Computed values

At the HSE06 on r²SCAN geometries level, a Zn atom (bonded to 3 O; to 4 O without the defect; 1.70 Å from the defect) at an O vacancy (charge 0; the missing O was bonded to 4 Zn; nearest metals Zn at 1.4 Å, Zn at 1.6 Å, Zn at 1.7 Å, Zn at 2.3 Å and Zn at 3.1 Å) in amorphous oxide of In and Zn in the atomic ratio 1:2 (remark: such values missed their lab check; a learned potential made the glass) shows a quadrupole coupling C_Q of ⁶⁷Zn of 36.7 MHz. According to HSE06 on r²SCAN geometries, a Zn atom (bonded to 4 O; 3.76 Å from the defect) at interstitial H (charge -1; as H on metal; nearest metals In at 1.8 Å, In at 1.9 Å, Zn at 3.0 Å, In at 3.2 Å and Ga at 3.2 Å) in a-In–Ga–Zn–O with cation ratio In:Ga:Zn = 3:2:1 (remark: such values missed their lab check; a learned potential made the glass; usually not the lowest form at this charge; includes a lasting rearrangement of the glass) has a quadrupole coupling C_Q of ⁶⁷Zn of 43.6 MHz. At the HSE06 on r²SCAN geometries level, a Zn atom (bonded to 5 O; to 4 O without the defect; 2.53 Å from the defect) at interstitial H (charge -1; as H on metal; nearest metals Zn at 1.9 Å, In at 1.9 Å, Zn at 2.2 Å, Zn at 2.5 Å and Zn at 3.2 Å) in a-In–Ga–Zn–O with cation ratio In:Ga:Zn = 1:1:4 (remark: such values missed their lab check; a learned potential made the glass; usually not the lowest form at this charge; includes a lasting rearrangement of the glass) shows a quadrupole coupling C_Q of ⁶⁷Zn of -30.4 MHz. According to HSE06 on r²SCAN geometries, a Zn atom (bonded to 5 O; 3.72 Å from the defect) at an O vacancy (charge +2; the missing O was bonded to 3 In and 1 Zn; nearest metals In at 2.0 Å, Zn at 2.2 Å, In at 2.4 Å, In at 2.5 Å and In at 3.5 Å) in amorphous In-Zn oxide (In:Zn = 1:1) (remark: such values missed their lab check; a learned potential made the glass) has a quadrupole coupling C_Q of ⁶⁷Zn of -29.8 MHz. According to LAK on r²SCAN geometries, a Zn atom (bonded to 5 O; to 4 O without the defect; 3.70 Å from the defect) at an O vacancy holding one H (charge +1; as H on metal; the missing O was bonded to 2 Ga and 1 Zn; nearest metals Ga at 1.8 Å, Zn at 2.0 Å, Ga at 2.8 Å, Zn at 3.3 Å and Ga at 3.5 Å) in amorphous In-Ga-Zn oxide (In:Ga:Zn = 1:3:2) (remark: such values missed their lab check; a learned potential made the glass; includes a lasting rearrangement of the glass) has a quadrupole coupling C_Q of ⁶⁷Zn of -19.8 MHz. According to HSE06 on r²SCAN geometries, a Zn atom (bonded to 4 O; 3.13 Å from the defect) at an O vacancy holding one H (charge -1; as H on metal; the missing O was bonded to 1 Ga and 3 Zn; nearest metals Ga at 1.8 Å, Zn at 2.1 Å, Zn at 2.2 Å, Zn at 2.8 Å and Zn at 3.2 Å) in amorphous oxide of Ga and Zn in the atomic ratio 1:2 (remark: such values missed their lab check; a learned potential made the glass; metals trap two of the electrons, and in HSE06 such forms are almost never as stable as charge +1; the sign means little, as η is near 1) has a quadrupole coupling C_Q of ⁶⁷Zn of -19.0 MHz. According to r2SCAN, a Zn atom (bonded to 4 O; 3.75 Å from the defect) at interstitial H (charge -1; as H on metal; nearest metals Zn at 1.8 Å, In at 1.9 Å, In at 2.9 Å, In at 3.3 Å and In at 3.4 Å) in amorphous In-Ga-Zn oxide (In:Ga:Zn = 10:1:1) (remark: such values missed their lab check; a learned potential made the glass; the structure isn't a minimum in HSE06; usually not the lowest form at this charge) has a quadrupole coupling C_Q of ⁶⁷Zn of -19.7 MHz and a field-gradient asymmetry η of 0.70. At the LAK on r²SCAN geometries level, a Zn atom (bonded to 4 O; 3.34 Å from the defect) at an O vacancy with one H 3.6 Å away (charge -1; as H on metal; the missing O was bonded to 1 In, 2 Ga and 1 Zn; the metals nearest to the vacant site are Ga at 1.3 Å, In at 1.7 Å, Zn at 2.7 Å, Ga at 3.1 Å and Zn at 3.3 Å) in amorphous In-Ga-Zn oxide (In:Ga:Zn = 2:1:3) (remark: such values missed their lab check; a learned potential made the glass; metals trap two of the electrons, and in HSE06 such forms are almost never as stable as charge +1) shows a quadrupole coupling C_Q of ⁶⁷Zn of 16.3 MHz. At the r2SCAN level, a Zn atom (bonded to 4 O; 2.52 Å from the defect) at interstitial H (charge +1; as a hydroxyl; nearest metals Zn at 2.2 Å, Zn at 2.3 Å, Zn at 2.4 Å, Zn at 2.5 Å and Zn at 2.6 Å) in amorphous oxide of In and Zn in the atomic ratio 1:5 (remark: such values missed their lab check; a learned potential made the glass; the sign means little, as η is near 1) shows a quadrupole coupling C_Q of ⁶⁷Zn of -11.1 MHz and a field-gradient asymmetry η of 0.91. According to r²SCAN with semicore states, a Zn atom (bonded to 4 O at 1.96 to 2.16 Å) in amorphous oxide of Ga and Zn in the atomic ratio 1:5 (defect-free, quenched sample 6) (remark: such values missed their lab check; a learned potential made the glass) has a quadrupole coupling C_Q of ⁶⁷Zn of 19.0 MHz. According to HSE06 on r²SCAN geometries, a Zn atom (bonded to 4 O; to 5 O without the defect; 2.25 Å from the defect) at an O vacancy holding two H (charge +2; as one H on metal and a hydroxyl; the missing O was bonded to 2 In and 2 Zn; nearest metals In at 1.9 Å, Zn at 2.1 Å, Zn at 2.2 Å, In at 2.6 Å and Zn at 3.7 Å) in a-In–Ga–Zn–O with cation ratio In:Ga:Zn = 5:1:3 (remark: such values missed their lab check; a learned potential made the glass) has a quadrupole coupling C_Q of ⁶⁷Zn of 12.4 MHz. At the HSE06 on r²SCAN geometries level, a Zn atom (bonded to 4 O; 2.70 Å from the defect) at interstitial H (charge -1; as a hydroxyl; nearest metals Zn at 2.3 Å, Zn at 2.5 Å, Zn at 2.7 Å, In at 2.7 Å and In at 2.7 Å) in amorphous oxide of In and Zn in the atomic ratio 1:3 (remark: such values missed their lab check; a learned potential made the glass; it may ionize in a larger cell; metals trap two of the electrons, and in HSE06 such forms are almost never as stable as charge +1) shows a quadrupole coupling C_Q of ⁶⁷Zn of 24.3 MHz. According to HSE06 on r²SCAN geometries, a Zn atom (bonded to 4 O; 3.24 Å from the defect) at an O vacancy holding one H (charge -1; as H on metal; the missing O was bonded to 3 Ga; nearest metals Ga at 1.7 Å, Ga at 2.0 Å, Ga at 2.2 Å, Ga at 3.0 Å and Zn at 3.3 Å) in amorphous InGaZnO<sub>4</sub> generated with a cooling rate of 3 K/ps (remark: such values missed their lab check; a learned potential made the glass; metals trap two of the electrons, and in HSE06 such forms are almost never as stable as charge +1) has a quadrupole coupling C_Q of ⁶⁷Zn of 15.3 MHz. According to LAK on r²SCAN geometries, a Zn atom (bonded to 5 O at 1.96 to 2.34 Å) in a-In–Ga–Zn–O with cation ratio In:Ga:Zn = 4:1:1 (defect-free, quenched sample 6) (remark: such values missed their lab check; a learned potential made the glass) has a quadrupole coupling C_Q of ⁶⁷Zn of -15.7 MHz. At the LAK on r²SCAN geometries level, a Zn atom (with a share of the trapped electrons; neighbours O at 2.10, 2.12 and 2.14 Å; nearest metal Ga at 2.43 Å; 4.0 Å from the defect) at interstitial H (charge -1; as a hydroxyl; nearest metals Ga at 2.4 Å, Zn at 2.7 Å, Ga at 2.8 Å, Ga at 3.0 Å and Ga at 3.0 Å) in amorphous oxide of Ga and Zn in the atomic ratio 2:1 (remark: such values missed their lab check; a learned potential made the glass; metals trap two of the electrons) shows a quadrupole coupling C_Q of ⁶⁷Zn of -18.9 MHz and a field-gradient asymmetry η of 0.83. At the LAK on r²SCAN geometries level, a Zn atom (bonded to 4 O; 3.17 Å from the defect) at interstitial H (charge +1; as a hydroxyl; nearest metals In at 2.6 Å, In at 2.6 Å, In at 2.7 Å, Zn at 2.8 Å and Zn at 2.9 Å) in amorphous oxide of In and Zn in the atomic ratio 2:1 (remark: such values missed their lab check; a learned potential made the glass) shows a quadrupole coupling C_Q of ⁶⁷Zn of 8.3 MHz. At the LAK on r²SCAN geometries level, a Zn atom (with a share of the trapped electrons; neighbours O at 1.99, 2.02 and 2.13 Å; nearest metal Zn at 2.50 Å; 1.62 Å from the defect) at an O vacancy (charge 0; the missing O was bonded to 1 In and 2 Zn; nearest metals Zn at 1.6 Å, Zn at 1.6 Å, In at 2.1 Å, Zn at 2.8 Å and In at 3.0 Å) in amorphous In-Ga-Zn oxide (In:Ga:Zn = 1:1:2) (remark: such values missed their lab check; a learned potential made the glass) shows a quadrupole coupling C_Q of ⁶⁷Zn of 14.8 MHz and a field-gradient asymmetry η of 0.67. According to r2SCAN, a Zn atom (bonded to 4 O; 2.91 Å from the defect) at interstitial H (charge -1; as a hydroxyl; nearest metals Zn at 2.5 Å, Ga at 2.5 Å, Ga at 2.6 Å, Ga at 2.6 Å and Ga at 2.8 Å) in amorphous oxide of Ga and Zn in the atomic ratio 5:1 (remark: such values missed their lab check; a learned potential made the glass; metals trap two of the electrons) has a quadrupole coupling C_Q of ⁶⁷Zn of -46.9 MHz and a field-gradient asymmetry η of 0.48. At the r2SCAN level, a Zn atom (bonded to 4 O; 3.57 Å from the defect) at an O vacancy holding two H (charge +2; as one H on metal and a hydroxyl; the missing O was bonded to 1 In and 2 Ga; nearest metals Ga at 1.9 Å, In at 1.9 Å, Ga at 3.1 Å, Ga at 3.2 Å and Ga at 3.6 Å) in a-In–Ga–Zn–O with cation ratio In:Ga:Zn = 2:3:1 (remark: such values missed their lab check; a learned potential made the glass; includes a lasting rearrangement of the glass) shows a quadrupole coupling C_Q of ⁶⁷Zn of 20.8 MHz and a field-gradient asymmetry η of 0.36. According to r2SCAN, a Zn atom (bonded to 4 O; 2.15 Å from the defect) at an O vacancy holding one H (charge -1; as H on metal; the missing O was bonded to 4 Zn; nearest metals Zn at 1.8 Å, Zn at 1.9 Å, Zn at 2.1 Å, Zn at 2.1 Å and Ga at 3.5 Å) in a-In–Ga–Zn–O with cation ratio In:Ga:Zn = 5:1:6 (remark: such values missed their lab check; a learned potential made the glass; it may ionize in a larger cell; metals trap two of the electrons, and in HSE06 such forms are almost never as stable as charge +1) has a quadrupole coupling C_Q of ⁶⁷Zn of 35.7 MHz and a field-gradient asymmetry η of 0.15. At the LAK on r²SCAN geometries level, a Zn atom (bonded to 4 O; 3.71 Å from the defect) at an O vacancy holding one H (charge +1; as H on metal; the missing O was bonded to 1 Ga and 3 Zn; nearest metals Zn at 1.9 Å, Zn at 1.9 Å, Ga at 2.0 Å, Zn at 2.4 Å and Zn at 3.7 Å) in amorphous oxide of Ga and Zn in the atomic ratio 1:1 (remark: such values missed their lab check; a learned potential made the glass) shows a quadrupole coupling C_Q of ⁶⁷Zn of 33.2 MHz. According to r2SCAN, a Zn atom (bonded to 4 O; 3.48 Å from the defect) at interstitial H (charge -1; as a hydroxyl; nearest metals Ga at 2.4 Å, In at 2.7 Å, Ga at 3.0 Å, Ga at 3.3 Å and Ga at 3.4 Å) in a-In–Ga–Zn–O with cation ratio In:Ga:Zn = 1:4:1 (remark: such values missed their lab check; a learned potential made the glass; metals trap two of the electrons, and in HSE06 such forms are almost never as stable as charge +1; includes a lasting rearrangement of the glass) has a quadrupole coupling C_Q of ⁶⁷Zn of -29.3 MHz and a field-gradient asymmetry η of 0.44. At the r2SCAN level, a Zn atom (bonded to 4 O; 3.54 Å from the defect) at an O vacancy holding one H (charge -1; as H on metal; the missing O was bonded to 1 In, 1 Ga and 2 Zn; nearest metals Zn at 1.9 Å, Zn at 2.0 Å, Ga at 2.0 Å, In at 2.2 Å and Zn at 2.8 Å) in amorphous In-Ga-Zn oxide (In:Ga:Zn = 1:3:6) (remark: such values missed their lab check; a learned potential made the glass; it may ionize in a larger cell; metals trap two of the electrons, and in HSE06 such forms are almost never as stable as charge +1) shows a quadrupole coupling C_Q of ⁶⁷Zn of 12.3 MHz and a field-gradient asymmetry η of 0.67. According to LAK on r²SCAN geometries, a Zn atom (bonded to 3 O; to 4 O without the defect; 2.45 Å from the defect) at an O vacancy with one H 2.6 Å away (charge -1; as H on metal; the missing O was bonded to 2 In and 2 Zn; the metals nearest to the vacant site are Zn at 1.6 Å, In at 1.9 Å, In at 2.1 Å, Zn at 2.5 Å and Zn at 3.5 Å) in a-In–Ga–Zn–O with cation ratio In:Ga:Zn = 2:1:1 (remark: such values missed their lab check; a learned potential made the glass; metals trap two of the electrons, and in HSE06 such forms are almost never as stable as charge +1) has a quadrupole coupling C_Q of ⁶⁷Zn of 55.6 MHz.